Simulation summary

Q: What does PBE give for Na2In3Sn2Pb in Pmmm?
A: The near-Fermi-level density of states (DOS, window half-width ≈ 0.4 eV) is 0.487 states/eV per atom and the energy of mixing ΔE_mix (reference states: Na₂In₃Pb₃ and Na₂In₃Sn₃, both in space group Pmmm) is 2.588 meV atom⁻¹.

Task: estimate the r2SCAN+D3(BJ)-ATM result for Sc_Nb (site 2 of 2) in NbSiC₂ in P3m1 (1 out of 8).
Answer: near-Fermi-level density of states (DOS, window half-width ≈ 0.4 eV) 0.296 states/eV per atom

Q: What does r2SCAN give for a neutral Fe-on-Mn antisite in MnFeNi in P3m1 (27-atom cell) (remark: doubtful: the cells may be in different spin or electronic states, so their differences needn't come from the stated change)?
A: The near-Fermi-level density of states (DOS, window half-width ≈ 0.4 eV) is 0.890 states/eV per atom, the near-EF spin polarization is -25.57 %, the total spin moment per cell is 56.83 μ_B and the largest local magnetic moment (spin contribution) is 2.777 μ_B.

Q: What does PBE give for PdSi in P2₁3 (remark: doubtful: the average over energy may be far from the value at the Fermi level itself, and can even change the other way)?
A: The near-Fermi-level density of states (DOS, window half-width ≈ 0.4 eV) is 0.386 states/eV per atom.

Q: What does PBEsol give for Bi_Sn in Na₃Sn in I4/mmm (1 out of 8)?
A: The near-Fermi-level density of states (DOS, window half-width ≈ 0.4 eV) is 0.398 states/eV per atom.

Task: estimate the LDA result for LiPbN in P4₂/mmc.
Answer: near-Fermi-level density of states (DOS, window half-width ≈ 0.4 eV) 0.250 states/eV per atom

Q: What does r2SCAN give for a vanadium-for-W substitution (site 1 of 2) in Zr₂W₂C₃ in R3m (1 out of 8)?
A: The near-Fermi-level density of states (DOS, window half-width ≈ 0.4 eV) is 0.369 states/eV per atom.

Q: What does PW91 give for a neutral Mg-on-La antisite (18-fold site) in Mg17La2 in P63/mmc (38-atom cell)?
A: The near-Fermi-level density of states (DOS, window half-width ≈ 0.4 eV) is 0.442 states/eV per atom.